Calculated properties

N2O/NiAl(110), clean surface, coverage 1.08 per nm², intact by vdW-DF2 (remark: at best metastable, as a reacted form is lower in r2SCAN+rVV10) → minimum O-Al distance between adsorbate O and surface Al 1.83 Å
acetic acid adsorbed on amorphous Al2O3 with 7.2 F per nm², coverage 0.90 per nm², intact by r2SCAN+rVV10 (remark: one small patch, and a learned potential made the glass; the surface is metastable, as it has a lower form) → minimum O-Al distance between adsorbate O and surface Al 1.87 Å, shortest O-H···F hydrogen bond length, from adsorbate H to acceptor F 1.73 Å, largest change in carbon-oxygen bond length on adsorption -0.062 Å, largest change in oxygen-hydrogen bond length on adsorption 0.024 Å, maximum change in C–C bond length upon adsorption -0.008 Å